Computed values

Task: estimate the r2SCAN result for a phosphorus atom occupying a germanium lattice site (P_Ge) in α-quartz GeO₂ (space group P3₁21) (charge +1, C2 symmetry, local vibrational mode: the 5th highest of 9, in a phonon gap).
Answer: angle between the c axis and the displacement of the defect P atom 86 °

Q: What does r2SCAN give for the vacancy-sulfur pair (V_Ga–S_N) in GaN (charge -1, C1 but nearly Cs symmetry, local vibrational mode: the 2nd highest of 4, in a phonon gap)?
A: The angle between the c axis and the displacement of the defect S atom is 43 °.